BrCs₂I₅K₄ (Amm2), +3.6% shear strain between [001] and [010] | PBEsol | CBM effective mass 0.35 m_0
Te2SeSO8 (Cm) | r2SCAN | CBM effective mass 0.57 m_0
M-niobia, +2% uniaxial strain along [110] | HSE06 | CBM effective mass 0.58 m_0 [lab value: Nb2O5 (α): electron mass = 4 m_e (oxygen-deficient, n-type, Seebeck effect)]
BrCl₆K (C2/m) | r2SCAN (remark: doubtful) | CBM effective mass 0.56 m_0
CdCsFeH₆Rb (P3m1) | N12-SX | CBM effective mass 1.05 m_0
Bi₃Li₄SbSr₄ (I4mm), +0.75% uniaxial strain along [100] | BLYP+D3(BJ) (remark: doubtful) | CBM effective mass 0.51 m_0
N₂OTaY (P4mm), at 5 GPa | r2SCAN | CBM effective mass 0.24 m_0
Li7SbO6 (R3) | rVV10 | CBM effective mass 0.65 m_0